r²SCAN+rVV10 shifted to the HSE06 gap run on Nb2NaPS10 [C2/c, no. 15] finished: refractive index at 589 nm for light polarized along a = 2.49, b-axis refractive index at 589 nm = 2.62, refractive index along the c axis at 589 nm = 2.89
r²SCAN+U shifted to the HSE06 gap run on SrCrAsO6 [P312] finished: n(E ⊥ c) at 589 nm = 2.49, refractive index along the c axis at 589 nm = 2.14
r²SCAN shifted to the HSE06 gap run on CuSbS2 [C2/c, no. 15] finished: index of refraction at 21° to the a-axis for a wavelength of 589 nm = 3.63, b-axis refractive index at 589 nm = 3.68, n(589 nm) at 33° from c = 4.91
r²SCAN+rVV10 shifted to the HSE06 gap run on AuYTe2 [R3m, no. 160] finished: n(E ⊥ c) at 589 nm = 3.79, refractive index along the c axis at 589 nm = 4.34